At the HSE06 ΔSCF on r2SCAN geometries level, the O atom (of those within 4 Å) whose 1s level changes most at an O vacancy holding two H (charge 0) in amorphous indium gallium oxide with an atomic In:Ga ratio of 1:2 (remark: not checked against measurements; a learned potential made the glass; some sites include a lasting rearrangement of the glass) shows an O 1s core-level shift (CLS) averaged over 8 sites and referenced to the mean O binding energy in the defect-free film of -0.25 eV, an O 1s core-level shift (CLS) from the mean O 1s BE of the defect-free film, minimum across 8 sites of -0.99 eV, an O 1s core-level shift (CLS) from the mean O 1s BE of the defect-free film, maximum across 8 sites of 0.60 eV and a site-to-site variation (1σ) in the O 1s core-level shift across 8 sites of 0.49 eV.
At the r2SCAN ΔSCF level, an O atom (neighbours Zn at 1.98 Å (which has 4 O), Zn at 1.99 Å (4 O), Zn at 2.01 Å (4 O), In at 2.18 Å (3 O); 1.54 Å from the defect) at an O vacancy (charge 0; the missing O was bonded to 1 In, 1 Ga and 2 Zn; nearest metals In at 1.6 Å, Ga at 1.9 Å, Zn at 2.1 Å, Zn at 2.1 Å and Zn at 3.5 Å) in amorphous In-Ga-Zn oxide (In:Ga:Zn = 1:3:6) (remark: not checked against measurements; a learned potential made the glass) shows an E$_{B}$(O 1s) − ⟨E$_{B}$(O 1s, defect-free film)⟩ of -0.03 eV.
According to PBEsol ΔSCF on r2SCAN+rVV10 geometries, an O atom (in CO; bonded to C) of the adsorbed product of the step CCTBA → CO* + C11H10Co2O5* (CCTBA dissociates at its Co-C bond) on clean (111) surface of iridium (coverage 0.98 × 10¹⁴ cm⁻²) (remark: not checked against measurements; the product may have lower forms) has a ΔE$_{B}$(O 1s) + Φ(adsorbate-free surface), relative to gaseous Co2(CO)6(HC≡CtBu), O bonded to C of -3.70 eV.
At the HSE06 ΔSCF on r2SCAN+rVV10 geometries level, an O atom (in C4H13N2OSn; bonded to H and Sn, and to Zn of the surface; donating an H bond to O) of the adsorbed product of the step O-Sn(NMe2)3* + H2O → O-Sn(NMe2)2(OH)* + HNMe2 (earlier: Sn(NMe2)4 binds at O-H and loses NMe2 as HNMe2) on hydroxylated wurtzite ZnO(0001), with 5.6 bridging OH per nm² (coverage 0.92 per nm²) (remark: not checked against measurements; the slab has an unscreened polarization field; the product may have lower forms) shows an O 1s CLS relative to O coordinated to 2 H in an isolated H$_{2}$O molecule of -5.78 eV.
According to LAK ΔSCF on r2SCAN geometries, an O atom (neighbours Ga at 1.82 Å (which has 5 O), Ga at 1.86 Å (5 O), In at 2.07 Å (5 O); 3.01 Å from the defect) at an O vacancy (charge 0; the missing O was bonded to 1 In and 2 Ga; nearest metals Ga at 1.6 Å, Ga at 1.6 Å, In at 2.3 Å, Ga at 3.5 Å and Ga at 3.8 Å) in amorphous In-Ga-Zn-O (In:Ga:Zn = 2:3:1) (remark: not checked against measurements; a learned potential made the glass) has an E$_{B}$(O 1s) − ⟨E$_{B}$(O 1s, defect-free film)⟩ of -0.36 eV.
At the PBEsol ΔSCF on HSE06 geometries level, an O atom (bonded to 2 Si at 1.64 to 1.66 Å with an angle of 161°; 2.6 Å from the defect's centre; 2.9 Å into the amorphous SiO2 from the interface) at an O vacancy (charge 0; 2.2 Å into the amorphous SiO2 from the interface) in a stack of SiO$_{2}$/strained-Si$_{0.75}$Ge$_{0.25}$(001) (in-plane lattice constant of Si) (remark: atoms' shifts narrowly missed their lab check; one small model of the interface; the alloy is an ordered stand-in) shows a defect-induced shift in the O 1s binding energy of the same atom of -0.32 eV, an initial-state component of the O 1s CLS vs. the same atom in the defect-free cell of -0.02 eV and a screening part of the defect-induced O 1s core-level shift (same atom, with vs. without the defect) of -0.30 eV.
According to PBEsol ΔSCF on r2SCAN+rVV10 geometries, a surface O atom (bonded to O and 5 La; 3.4 Å below the adsorbate-free surface's top heavy atom) beside reacted Cl2 (split into 2 × Cl (on La)) on hexagonal La$_{2}$O$_{3}$(0001) hydroxylated to 10.0 OH groups/nm² (coverage 0.83 × 10¹⁴ cm⁻²) (remark: its lab check passed, but had no case like this; one of several forms of this termination; the surface is metastable, as it has a lower form; the substrate's O line converged slowly; other products may be lower; a little less sure, as it converged slowly) has a ΔE$_{B}$(O 1s) relative to the substrate line of 2.81 eV.
According to PBEsol ΔSCF on r2SCAN geometries, the aluminum–zinc complex (Al$_{\mathrm{In}}$–Zn$_{\mathrm{In}}$) in c-In$_{2}$O$_{3}$ (charge -1, on the In site with 6 O at 2.18 Å and the In site with 6 O at 2.13 to 2.23 Å, atom: O with 1 Al at 1.92 Å, 2 In at 2.12 to 2.19 Å and 1 Zn at 2.35 Å, 1.9 Å from the defect) (remark: such values missed their lab check) has an O 1s core-level binding energy shift from the defect-free crystal of -0.80 eV.
According to PBEsol ΔSCF on r2SCAN+rVV10 geometries, an O atom (in ClMoO2; bonded to Mo, and to Mo of the surface) of the adsorbed product of the step MoO2Cl2 → MoO2Cl* + Cl* on Mo(110) surface with a 1/2 ML (2×1) oxygen overlayer in threefold sites (coverage 0.89 × 10¹⁴ cm⁻²) (remark: not checked against measurements; the product may have lower forms) has an O 1s binding energy shift relative to O bonded to Mo in gas-phase MoO$_{2}$Cl$_{2}$ (work function of the adsorbate-free surface added) of -2.96 eV.
According to r2SCAN ΔSCF, the aluminum–fluorine complex (Al$_{\mathrm{Si}}$–F$_{\mathrm{O}}$) in zircon (ZrSiO$_{4}$) (charge 0, atom: O with 1 Al at 1.70 Å and 2 Zr at 2.05 to 2.22 Å, 1.7 Å from the defect) (remark: such values missed their lab check) has an O 1s core-level binding energy shift from the defect-free crystal of -0.74 eV, an O 1s BE shift due to initial-state effects, relative to the perfect lattice of -0.62 eV and a screening contribution to the O 1s binding-energy shift with respect to the pristine crystal of -0.12 eV.
According to LAK ΔSCF on r2SCAN geometries, an O atom (of a hydroxyl; neighbours Ga at 2.02 Å (which has 5 O), Ga at 2.04 Å (5 O); H at 0.967 Å; 0.97 Å from the defect) at interstitial H (charge -1; as a hydroxyl; nearest metals Ga at 2.4 Å, Ga at 2.5 Å, Ga at 2.9 Å, Ga at 3.0 Å and Ga at 3.2 Å) in amorphous gallium zinc oxide with an atomic Ga:Zn ratio of 5:1 (remark: a learned potential made the glass; metals trap two of the electrons; includes a lasting rearrangement of the glass; without the cell's charged background, about 0.2 eV higher per unit of positive charge) has an E$_{B}$(O 1s) − ⟨E$_{B}$(O 1s, defect-free film)⟩ of 0.55 eV.
At the r2SCAN ΔSCF level, an O atom (neighbours Ga at 1.85 Å (which has 4 O), Zn at 1.87 Å (3 O), Zn at 1.96 Å (4 O); 2.86 Å from the defect) at an O vacancy holding one H (charge +1; as H on metal; the missing O was bonded to 2 Ga and 1 Zn; nearest metals Ga at 2.1 Å, Zn at 2.4 Å, Ga at 2.5 Å, Ga at 2.6 Å and Zn at 3.2 Å) in amorphous gallium zinc oxide with an atomic Ga:Zn ratio of 2:1 (remark: not checked against measurements; a learned potential made the glass; without the cell's charged background, about 0.2 eV higher per unit of positive charge) shows an E$_{B}$(O 1s) − ⟨E$_{B}$(O 1s, defect-free film)⟩ of 0.05 eV.